{"compound": "one added water molecule (whole or as two hydroxyls) in amorphous In-Zn oxide (In:Zn = 2:1)", "system": "at a site beside a void where it rests at charge 0 as two hydroxyls, with O bonded to Zn at 2.05 Å, In at 2.16 Å, In at 2.22 Å, and O bonded to Zn at 1.93 Å, In at 2.12 Å", "method": "HISS", "remark": "a learned potential made the glass; not checked against measurements, and a related check on crystals missed; one site in one model", "energy as two hydroxyls less that as the whole molecule [eV]": -0.26}
{"compound": "aqueous-phase oxidation by peroxyacetic acid of the Si-Si bond in silicon modeled as a SiH(SiH3)(OH)-SiH3 cluster", "system": "multistep oxidation in 1 M etchant with 3 extra explicit solvent waters", "method": "B3LYP-D4/C-PCM", "remark": "this method missed its lab check", "Gibbs energy rise at 25 °C (between the two points that set ωB97M-V's barrier) [kJ/mol]": 74.9}